First-principles data

PBEsol+D3(BJ) run on Mg2SSe [I-42d], (110) surface, 8.2 Å film finished: surface energy = 0.78 J m-2
GGA-PBEsol run on LaNiGe [P4/nmm], (100) surface, 6.3 Å film finished: surface energy = 1.16 J m-2
PET-OMat-S (machine-learned potential) run on SrMnSb2 [P4/nmm], (100) face, 6.5 Å thick (remark: not the ground state) finished: surface energy = 0.59 J m-2
PET-OMat-S (machine-learned potential) run on In3Ga2P3Sb2 [Cm], (010) surface, 6.3 Å film finished: surface energy = 0.47 J m-2